First-principles data

VGaPb₄O₈ (Cmmm), at 2 GPa | HSE06 | unit-cell parameter a: 5.410 angstrom | unit cell dimension b: 12.76 angstrom | lattice parameter c: 5.438 angstrom | density: 9.536 g/cm³ | average nearest-neighbor distance: 2.088 angstrom | mean bond length between the V site and its 6 nearest neighbours: 1.867 angstrom
CO₂-III, +2.25% biaxial strain in the (010) plane, other dimensions held | HSE06+D3 | lowest ω_opt(Γ) (< 0 if imaginary): 49.80 cm⁻¹
Pt₂Co₃Si₅ (P4/mmm) | LDA | electronic density of states near the Fermi level (within about 0.2 eV): 0.646 states/eV per atom
Al₃In₂N₃P₂ (R3m), +3% uniaxial strain along [0001] | r2SCAN | unit-cell parameter a: 3.489 angstrom | lattice parameter c: 46.07 angstrom | density: 4.252 g/cm³ | average nearest-neighbor distance: 2.092 angstrom | shortest bond length from N to its first coordination sphere: 1.917 angstrom | d_max from N to its first coordination shell: 2.178 angstrom
V5Ir (Cmmm), -1.5% biaxial strain in the (100) plane | PBEsol | average volume per atom: 12.9 Å3/atom
HfCu₂P₂ (P-3m1), -1.5% biaxial strain in the (0001) plane | HSE06 | lowest ω_opt(Γ) (< 0 if imaginary): 111.1 cm⁻¹
Ag₄SeF₂ (P2₁/m) | HSE06 (remark: doubtful) | calculated band-gap energy: 0.41 eV
CuOsO₃ (R-3) | r2SCAN (remark: doubtful: it includes the strain energy of another functional's geometry) | E_f: -0.78 eV per atom
HfFePb2O6 (Fm-3m) | LDA (remark: doubtful: it includes the strain energy of another functional's geometry) | E_f: -2.27 eV per atom
CuAg₇ (P4/mmm) | PBEsol | electronic density of states near the Fermi level (within about 0.2 eV): 0.276 states/eV per atom
Sn₂VHfS₈ (P3m1), -0.5% biaxial strain in the (0001) plane | r2SCAN+D3(BJ) | electronic density of states near the Fermi level (within about 0.4 eV): 0.232 states/eV per atom | DOS spin polarization near E_F: 83.58 % | highest spin magnetic moment among all atomic sites: 1.307 μB | strain-induced change in total energy: 0.508 meV atom⁻¹ | direction-averaged in-plane stress σ_ip (positive for tension): -0.764 GPa
CuCsAs (C2/m), -1.5% biaxial strain in the (100) plane | r2SCAN (remark: doubtful: the k-mesh, or the interpolation on it, may be too coarse) | average nearest-neighbor distance: 2.714 angstrom | shortest bond length from Cu to its first coordination sphere: 2.306 angstrom | d_max from Cu to its first coordination shell: 2.488 angstrom
In5Ga3Bi8 (C2/m) | HSE12 | average volume per atom: 28.6 Å3/atom
TlNa₂SbO₄ (I-42m) | BLYP | electron effective mass m*: 0.86 m_0
ordered Rb₀.₂₅K₀.₇₅I (Cmmm), on the lattice of RbTl3I4 | GW (G₀W₀@HSE06) | calculated band-gap energy: 6.43 eV
SOBr₂ (P2₁/m) | rev-vdW-DF2 (remark: doubtful) | directional harmonic mean hole mass ⟨1/m_h*⟩⁻¹: 1.494 m_0
MoBiN₃ (Ama2), -2% uniaxial strain along [100] | HSE06 | calculated minimum direct energy gap: 2.067 eV | strain-induced change in total energy: 4.313 meV atom⁻¹ | σ_uniaxial (tensile > 0): -4.265 GPa
C6H12Cl2HgN4O3 (P-1) | LDA (remark: doubtful: it includes the strain energy of another functional's geometry) | E_f: -0.60 eV per atom
Zr₃S₂Te₂Se₂ (P1), P1 order with 40% unlike pairs | MACE-MPA-0 (machine-learned potential) (remark: doubtful: it includes the strain energy of another functional's geometry) | E_f: -1.25 eV per atom
Ga7AlTe3Se5 (P3m1), at 2 GPa | HSE06+D3 | average volume per atom: 25.3 Å3/atom
MgInAsSe (R3m) | r2SCAN | E_f: -0.87 eV per atom
InHg₂AgSe₄ (P1) | HSE06 (remark: doubtful: it includes the strain energy of another functional's geometry) | ΔE vs. I-42m order: 7.011 meV atom⁻¹
Ge₄SiC (P3m1) | r2SCAN | E_f: 0.42 eV per atom
ordered In₀.₈Ga₀.₂As₀.₂Sb₀.₈ (Imm2) | PET-OMat-S (machine-learned potential) | Debye temperature (elastic): 199.6 K